At the the study of adsorption in HSE06+D4 (starting from r²SCAN+rVV10's structures) level, the (11-20) surface of CaGa2P2 in P63/mmc (slab: large) (remark: at this coverage) shows a H* adsorption energy ΔE_ads (hybrid DFT, HSE06+D4) of -0.30 eV.
According to the study of adsorption in HSE06+D4 (starting from r²SCAN's structures), NiAs-type BiRh(11-20) in P63/mmc, no. 194 has a H* adsorption energy ΔE_ads (hybrid DFT, HSE06+D4) of -0.74 eV, an E_ads of CO (HSE06+D4) of -1.98 eV and a HSE06-D4 adsorption energy of H relative to that of CO of 1.24 eV.
At the the study of adsorption in HSE06+D4 (starting from r²SCAN+rVV10's structures) level, TlSbSeS(010) in P-1, no. 2 (remark: at this coverage) shows a H* adsorption energy ΔE_ads (hybrid DFT, HSE06+D4) of 1.08 eV.
According to the study of adsorption in HSE06+D4 (starting from r²SCAN's structures), ilmenite-type SnMgO3(01-12) has a H* adsorption energy ΔE_ads (hybrid DFT, HSE06+D4) of -0.78 eV.
According to the study of adsorption in HSE06+D4 (starting from r²SCAN's structures), spinel MgY2Te4(100) (slab: large) (remark: at this coverage) has a H* adsorption energy ΔE_ads (hybrid DFT, HSE06+D4) of 0.65 eV.
At the the study of adsorption in HSE06+D4 (starting from r²SCAN's structures) level, NiCoSi4(01-12) in R-3m, no. 166 shows a H* adsorption energy ΔE_ads (hybrid DFT, HSE06+D4) of -0.52 eV, an E_ads of CH3 (HSE06+D4) of -0.06 eV and a HSE06-D4 adsorption energy of H relative to that of CH3 of -0.45 eV.
At the the study of adsorption in HSE06+D4 (starting from r²SCAN+rVV10's structures) level, In2CuAsTe2(001) in I-4m2, no. 119 shows a H* adsorption energy ΔE_ads (hybrid DFT, HSE06+D4) of 1.36 eV.
At the the study of adsorption in HSE06+D4 (starting from r²SCAN's structures) level, Sn7Pd5(001) in C2, no. 5 shows a H* adsorption energy ΔE_ads (hybrid DFT, HSE06+D4) of 0.03 eV, an E_ads of CO (HSE06+D4) of -0.96 eV and a HSE06-D4 adsorption energy of H relative to that of CO of 0.99 eV.
At the the study of adsorption in HSE06+D4 (starting from r²SCAN+rVV10's structures) level, alpha-Hf2O9P2(10-1) shows a H* adsorption energy ΔE_ads (hybrid DFT, HSE06+D4) of 1.85 eV.
At the the study of adsorption in HSE06+D4 (starting from r²SCAN's structures) level, Nb2Ti3C4(31-2) in C2/m, no. 12 shows a H* adsorption energy ΔE_ads (hybrid DFT, HSE06+D4) of -1.16 eV, a Cl* adsorption energy ΔE_ads (hybrid DFT, HSE06+D4) of -2.54 eV and an E_ads(H) − E_ads(Cl) (HSE06+D4) of 1.39 eV.
At the the study of adsorption in HSE06+D4 (starting from r²SCAN+rVV10's structures) level, the (01-13) surface of SbTe2 in P-3m1 shows a H* adsorption energy ΔE_ads (hybrid DFT, HSE06+D4) of 0.16 eV.
At the the study of adsorption in HSE06+D4 (starting from r²SCAN's structures) level, HgCu2GeTeSe3(010) in Cm, no. 8 (remark: at this coverage) shows a H* adsorption energy ΔE_ads (hybrid DFT, HSE06+D4) of 0.77 eV.
At the the study of adsorption in HSE06+D4 (starting from r²SCAN's structures) level, Zr5Sb3S(11-22) in P63/mcm, no. 193 shows a H* adsorption energy ΔE_ads (hybrid DFT, HSE06+D4) of -1.10 eV, a N* adsorption energy ΔE_ads (hybrid DFT, HSE06+D4) of -2.34 eV and an E_ads(H) − E_ads(N) (HSE06+D4) of 1.24 eV.
At the the study of adsorption in HSE06+D4 (starting from r²SCAN's structures) level, CrHfB4(131) in Cmmm, no. 65 shows a H* adsorption energy ΔE_ads (hybrid DFT, HSE06+D4) of -1.19 eV.
According to the study of adsorption in HSE06+D4 (starting from r²SCAN's structures), RhHfGe(11-21) in P-62m, no. 189 (remark: on one of two sides that nearly tie) has a H* adsorption energy ΔE_ads (hybrid DFT, HSE06+D4) of -0.86 eV.
According to the study of adsorption in HSE06+D4 (starting from r²SCAN's structures), ZnRh2W(112) in I4/mmm, no. 139 has a H* adsorption energy ΔE_ads (hybrid DFT, HSE06+D4) of -0.97 eV, an E_ads of CO (HSE06+D4) of -2.348 eV and a HSE06-D4 adsorption energy of H relative to that of CO of 1.37 eV.
According to the study of adsorption in HSE06+D4 (starting from r²SCAN's structures), Zr3S4(001) in C2/m, no. 12 has a H* adsorption energy ΔE_ads (hybrid DFT, HSE06+D4) of 0.32 eV.
At the the study of adsorption in HSE06+D4 (starting from r²SCAN's structures) level, AgSmO2(01-12) in R-3m, no. 166 shows a H* adsorption energy ΔE_ads (hybrid DFT, HSE06+D4) of 0.105 eV.
At the the study of adsorption in HSE06+D4 (starting from r²SCAN's structures) level, the (10-10) surface of wurtzite CdS in P63mc shows a H* adsorption energy ΔE_ads (hybrid DFT, HSE06+D4) of 1.13 eV.
At the the study of adsorption in HSE06+D4 (starting from r²SCAN's structures) level, Zn2HgS3(010) in Fdd2, no. 43 shows a H* adsorption energy ΔE_ads (hybrid DFT, HSE06+D4) of 0.91 eV.
According to the study of adsorption in HSE06+D4 (starting from r²SCAN's structures), the (102) surface of PdSn2 in I41/acd has a H* adsorption energy ΔE_ads (hybrid DFT, HSE06+D4) of 0.15 eV, an E_ads of CO (HSE06+D4) of -0.92 eV and a HSE06-D4 adsorption energy of H relative to that of CO of 1.08 eV.
At the the study of adsorption in HSE06+D4 (starting from r²SCAN's structures) level, the (11-1) surface of CuSn2Sb3 in Cc (remark: at this coverage) shows a H* adsorption energy ΔE_ads (hybrid DFT, HSE06+D4) of 0.03 eV.
At the the study of adsorption in HSE06+D4 (starting from r²SCAN's structures) level, ZrPbO3(100) in Amm2, no. 38 shows a H* adsorption energy ΔE_ads (hybrid DFT, HSE06+D4) of -0.008 eV.
At the the study of adsorption in HSE06+D4 (starting from r²SCAN's structures) level, ZnMg2O3(110) in Cmc21, no. 36 (remark: at this coverage) shows a H* adsorption energy ΔE_ads (hybrid DFT, HSE06+D4) of 0.781 eV.